First-principles data

Task: estimate the ωB97M-V//ωB97X-D3(BJ) result for the gas-phase dissociation GeF4(SMe2)⁻ (in loosely held pieces) → GeF3(SMe2)⁻ (as loosely held pieces) + F (remark: not checked against measurements).
Answer: dissociation energy at 0 K 2.83 eV